Computed values

1.3×10²¹ cm⁻³ Pb-doped SiC (polytype 4H, P63mc, C-site dopant fraction 2.78%) (periodic array of neutral dopants, site beside 4 Si (hexagonal), at the undoped r2SCAN lattice, site symmetry 3m, no spin-orbit coupling) was studied in TASK on r2SCAN geometries (remark: not checked against measurements; another form is close in energy, and other methods may prefer it), where its calculated mean energy of the lowest impurity band in the gap (above the valence band edge) equals 0.79 eV, its calculated bottom of the lowest impurity band in the gap (above the valence band edge) equals 0.57 eV, its calculated top of the lowest impurity band in the gap (above the valence band edge) equals 0.86 eV, its filling of the lowest impurity band in the gap equals 100 %, its share on Pb of the lowest impurity band in the gap equals 34 % and its share on Pb's neighbors of the lowest impurity band in the gap equals 22 %.

Within LAK on r2SCAN geometries, 4H-SiC:Te (P63mc, 1.56% of C sites, [Te] = 7.6×10²⁰ cm⁻³) (periodic array of neutral dopants, site beside 4 Si (hexagonal), at the undoped r2SCAN lattice, site symmetry m, no spin-orbit coupling) (remark: not checked against measurements; another form is close in energy, and other methods may prefer it; the valence band edge is ill-defined) is found to have a calculated mean energy of the lowest impurity band in the gap (above the valence band edge) of 0.10 eV, a calculated bottom of the lowest impurity band in the gap (above the valence band edge) of -0.23 eV, a calculated top of the lowest impurity band in the gap (above the valence band edge) of 0.32 eV, a filling of the lowest impurity band in the gap of 100 %, a share on Te of the lowest impurity band in the gap of 23 % and a share on Te's neighbors of the lowest impurity band in the gap of 6 %.